PET-OMAD-S (machine-learned potential) gives PbGeSi4C4Sn2 (space group Cm, monoclinic) (remark: doubtful: the cell and its end members may not have kept one structure) an energy of mixing ΔE_mix (reference states: GeSi2C2Sn and PbSi2C2Sn, both in space group Cm) of 24.80 meV per atom.